First-principles data

Task: estimate the TASK result for a thin (100)-oriented layer of Al₂BP₃ (thickness ≈ 7 Å, indices referred to the ordered cell, Sb substituted for the outermost P).
Answer: electron affinity 4.46 eV

Q: What does r2SCAN+SOC give for the (100) facet of BaInP (No. 62) (11.4 Å thick)?
A: The work function is 3.45 eV.

Task: estimate the HSE12s result for Ti₅InBi₂ (No. 15).
Answer: density of states within about 0.4 eV of the Fermi level 0.613 states/eV per atom

Task: estimate the HSE06 result for a neutral C vacancy defect (site 4 of 4) in Nb₂MoAlC₂ (No. 156) (relative to the pure elements, supercell of 48 atoms) (remark: doubtful: it includes the strain energy of another functional's geometry).
Answer: formation energy -0.10 eV

Task: estimate the PET-OMat-S (machine-learned potential) result for a neutral Cu vacancy defect (site 2 of 2) in tricopper silicide (No. 59) (32-atom simulation cell, Si-rich chemical potentials).
Answer: formation energy 0.55 eV

Q: What does MS2 give for a neutral native C interstitial in Nb₆C₅N (No. 162) (36-atom host supercell)?
A: The density of states within about 0.4 eV of the Fermi level is 0.390 states/eV per atom.

Task: estimate the PBEsol result for a neutral Ag-on-Sc antisite in ScPdAuAg (I-4m2) (32-atom cell, from the pure elements).
Answer: formation energy 2.14 eV

Task: estimate the HSE06 result for Pb on the Ga site in LaGa₂ (No. 227) (Pb doping level: 6.25%).
Answer: density of states within about 0.4 eV of the Fermi level 0.402 states/eV per atom

Q: What does PBEsol give for a neutral Ru antisite on the Cu site in Ru₂CoCu (No. 187) (relative to the pure elements, supercell of 36 atoms)?
A: The formation energy is -0.20 eV.

Task: estimate the HSE12 result for a (100) film of EuTiO3Cl (about 9 Å thick, with Se for the outermost O).
Answer: magnetic moment 1.00 μB per atom

Q: What does r²SCAN give for LaIrZn (P-6m2)?
A: The lattice constant a is 4.333 Å, the lattice constant c is 4.057 Å, the density is 9.984 g/cm³, the mean distance to the nearest neighbour is 2.741 Å and the shortest distance between two atoms is 2.501 Å.

Q: What does HSE06 give for the (100) surface of Sr2AlGeAs (P21/m) (14.6 Å film)?
A: The theoretical smallest direct gap is 0.820 eV.

Task: estimate the PBEsol result for TiTaMo₂ (No. 99).
Answer: bulk modulus 206 GPa

Task: estimate the PBEsol result for Sn2SiSe3S (Cm).
Answer: formation energy -0.40 eV per atom

Q: What does AM05 give for Te on the P site in a sheet of RhPCl₂ (on 1 of 9 sublattice sites)?
A: The theoretical widest gap near the Fermi level is 0.993 eV and the theoretical gap between filled and empty levels is 0.062 eV.

Task: estimate the r2SCAN+SOC result for a neutral Al vacancy defect (next to 9 Al, 1 Ru and 2 Y) in YRuAl₁₁ (No. 2) (relative to the pure elements, supercell of 26 atoms) (remark: doubtful: it includes the strain energy of another functional's geometry).
Answer: formation energy 0.60 eV

Task: estimate the PBEsol result for the (112̄0) facet of LiBaBi (No. 194) (9.9 Å thick).
Answer: surface energy 0.64 J/m²

Task: estimate the PBEsol result for Fe₃Ni₄Al (No. 139).
Answer: density of states within about 0.4 eV of the Fermi level 0.834 states/eV per atom, spin polarisation near the Fermi level -43.76 % and largest spin moment on one atom 2.538 μB

Task: estimate the GAM result for Ba₂MgAu (No. 160).
Answer: density of states within about 0.4 eV of the Fermi level 1.026 states/eV per atom

Q: What does r2SCAN+SOC give for In7N3P3As (Cm)?
A: The density of states within about 0.4 eV of the Fermi level is 0.038 states/eV per atom.

Q: What does PBEsol give for the (001) surface of MnNi2 (I41/amd) (10.8 Å film)?
A: The mean distance to the nearest neighbour is 2.446 Å, the distance between the film's outermost nuclei is 8.976 Å and the shortest distance between two atoms is 2.422 Å.

Task: estimate the HSE06 result for the (100) surface of HfRu2Si2 (I4/mmm) (8.1 Å film) (remark: doubtful: it includes the strain energy of another functional's geometry).
Answer: surface energy 2.66 J/m²

Q: What does r²SCAN give for a neutral Mn vacancy defect in UMnO₄ (No. 74) (24-atom host supercell)?
A: The reflectance at 589 nm is 22.59 %, the refractive index at 589 nm is 2.708, the extinction coefficient at 589 nm is 0.493, the refractive index at 193 nm is 1.783 and the extinction coefficient at 193 nm is 1.169.

Task: estimate the r²SCAN result for a thin (110)-oriented layer of VFe₂Pt₃ (film thickness ca. 8 Å, Miller indices {110} in the underlying tetragonal lattice, Os substitution at the outermost Fe positions) (remark: doubtful).
Answer: magnetic moment 0.94 μB per atom

Task: estimate the r²SCAN result for SrPd₂As₃P (No. 44).
Answer: density 5.950 g/cm³, mean distance to the nearest neighbour 2.480 Å, lattice constant a 5.720 Å, lattice constant b 7.417 Å, lattice constant c 7.317 Å and mean distance from P to its 4 nearest neighbours 2.337 Å

Task: estimate the PBEsol result for Rb on the Ba site (site 2 of 2) in Ba₃Zr₂TiO₉ (No. 164) (on 1 of 9 sublattice sites).
Answer: theoretical widest gap near the Fermi level 2.580 eV and theoretical gap between filled and empty levels 0.000 eV

Task: estimate the PBEsol result for the (101) facet of Zr₃Fe₂Au (No. 123) (11.8 Å thick).
Answer: work function 3.87 eV

Task: estimate the MS-PBEl result for the (10-10) surface of BaRh2In (R-3m) (8.0 Å film).
Answer: density of states within about 0.2 eV of the Fermi level 0.593 states/eV per atom

Task: estimate the HSE03 result for the (112̄0) facet of Y₂ScAlO₆ (No. 148) (5.5 Å thick).
Answer: theoretical smallest direct gap 4.839 eV

Q: What does r²SCAN give for the (100) surface of Ti2WB2 (P4/mbm) (9.0 Å film)?
A: The work function is 3.88 eV.

Q: What does r2SCAN+rVV10 give for Co substituting for Mo in A15 Mo3Al (Pm-3n) (4.17% Co)?
A: The density of states within about 0.4 eV of the Fermi level is 0.514 states/eV per atom.

Task: estimate the HSE06 result for the (110) surface of Ti2Ag3 (P4/nmm) (4.7 Å film).
Answer: theoretical band gap 0.00 eV